At the r²SCAN's bands fitted to HSE06's (with spin-orbit coupling) level, BeSiSb$_{2}$ (I-42d) shows a band gap of the bands used, in HSE06 with spin-orbit coupling of 0.73 eV.